Mn$_5$Ti$_4$O$_{18}$ [P$\bar{1}$]
functional: PBEsol+U, of the electrons alone, at long wavelengths
optical refractive index: 2.843
optical birefringence: 0.501

tapiolite FeTa$_2$O$_6$
functional: HSE06, on the structure from r2SCAN+U, of the electrons alone, at long wavelengths
optical refractive index: 2.205
optical birefringence: 0.096
experimental value: refractive index = 2.27 (tapiolite, at 671 nm)

CuBe4O5 [P-4m2]
functional: HSE06, on the structure from r2SCAN+U, of the electrons alone, at long wavelengths
optical refractive index: 1.857
optical birefringence: 0.003

Fr2Mg2(SO4)3 [P213]
functional: HSE06, of the electrons alone, at long wavelengths
optical refractive index: 1.595
optical birefringence: 0.000

BaAcScZrO6 [C2/m]
functional: LDA, of the electrons alone, at long wavelengths
optical refractive index: 2.226
optical birefringence: 0.037

MoO$_3$ [Pbcn]
functional: HSE06, of the electrons alone, at long wavelengths
optical refractive index: 2.149
optical birefringence: 0.412
experimental value: MoO3 (Pnma): refractive index = 2.3

BaWO$_3$F$_2$ [P2$_1$]
functional: r2SCAN, of the electrons alone, at long wavelengths
optical refractive index: 1.752
optical birefringence: 0.255

SrMn(CO3)2 [R-3c]
functional: HSE06, on the structure from r2SCAN+U, of the electrons alone, at long wavelengths
optical refractive index: 1.653
optical birefringence: 0.183

Hg$_8$Mo$_3$O$_{13}$ [P2/c]
functional: r2SCAN, of the electrons alone, at long wavelengths
optical refractive index: 2.522
optical birefringence: 0.717

CrTiSbO6 [P2/c]
functional: PBEsol+U, of the electrons alone, at long wavelengths
optical refractive index: 2.585
optical birefringence: 0.255

Lu$_2$WO$_6$ [P2/c]
functional: r2SCANh, of the electrons alone, at long wavelengths
optical refractive index: 2.100
optical birefringence: 0.094

MnTi$_2$O$_5$ [C2/c]
functional: HSE06, on the structure from r2SCAN, of the electrons alone, at long wavelengths
optical refractive index: 2.338
optical birefringence: 0.118

LiCuO [I4$_1$/acd]
functional: r2SCAN, of the electrons alone, at long wavelengths
optical refractive index: 2.296
optical birefringence: 0.041

chalcopyrite BeSiAs$_2$
functional: r2SCANh, of the electrons alone, at long wavelengths
optical refractive index: 3.025
optical birefringence: 0.016

Cr$_4$Ti$_5$GeO$_{18}$ [P1]
functional: HSE06, on the structure from r2SCAN, of the electrons alone, at long wavelengths
optical refractive index: 2.293
optical birefringence: 0.154

Lu$_2$W$_3$O$_{12}$ [Pba2]
functional: r2SCANh, of the electrons alone, at long wavelengths
optical refractive index: 1.759
optical birefringence: 0.042

AlSnPO$_6$ [P312]
functional: r2SCAN, of the electrons alone, at long wavelengths
optical refractive index: 1.923
optical birefringence: 0.008

Gd5Sc3O12 [P21/c]
functional: HSE06, on the structure from r2SCAN, of the electrons alone, at long wavelengths
optical refractive index: 2.043
optical birefringence: 0.058

Mg4BeSi10O25 [Cmme]
functional: LDA, of the electrons alone, at long wavelengths
optical refractive index: 1.528
optical birefringence: 0.032

Li5Sc4WIr4CuSn5 [I-4]
functional: r2SCANh, of the electrons alone, at long wavelengths
optical refractive index: 4.131
optical birefringence: 0.048

Sn$_7$Te$_3$S$_{10}$Cl$_8$ [P1]
functional: r2SCAN, of the electrons alone, at long wavelengths
optical refractive index: 2.459
optical birefringence: 0.762

La$_2$YTa$_2$SbO$_{12}$ [C2/c]
functional: HSEsol, of the electrons alone, at long wavelengths
optical refractive index: 2.017
optical birefringence: 0.098

FeB$_2$O$_4$ [I$\bar{4}$]
functional: HSE06, of the electrons alone, at long wavelengths
optical refractive index: 1.830
optical birefringence: 0.074

CoSnTa$_2$O$_8$ [Cmmm]
functional: HSE06, on the structure from r2SCAN+U, of the electrons alone, at long wavelengths
optical refractive index: 2.114
optical birefringence: 0.248

Y$_2$Ti$_3$O$_9$ [Pnma]
functional: r2SCAN, of the electrons alone, at long wavelengths
optical refractive index: 2.348
optical birefringence: 0.105

Ti7Ta4O24 [Pmmm]
functional: r2SCANh, of the electrons alone, at long wavelengths
optical refractive index: 2.404
optical birefringence: 0.131

Ti$_3$TaFe$_2$NiIrAs$_4$ [Pmm2]
functional: r2SCAN, of the electrons alone, at long wavelengths
optical refractive index: 4.387
optical birefringence: 0.077

Li$_2$Ti$_5$Mo$_3$O$_{20}$ [Pnc2]
functional: r2SCANh, of the electrons alone, at long wavelengths
optical refractive index: 2.426
optical birefringence: 0.154

MnTiSiO$_5$ [P$\bar{1}$]
functional: HSE06, on the structure from r2SCAN+U, of the electrons alone, at long wavelengths
optical refractive index: 1.993
optical birefringence: 0.131

Gd$_2$O$_3$ [C2/m]
functional: HSE06, on the structure from r2SCAN, of the electrons alone, at long wavelengths
optical refractive index: 2.015
optical birefringence: 0.045
experimental value: Gd2O3 (C, Ia-3): refractive index = 1.977 (at 589 nm)

Ba2Si5O12 [P213]
functional: r2SCAN0, of the electrons alone, at long wavelengths
optical refractive index: 1.719
optical birefringence: 0.000

MoB$_2$O$_6$ [C2]
functional: HSE06, of the electrons alone, at long wavelengths
optical refractive index: 1.511
optical birefringence: 0.183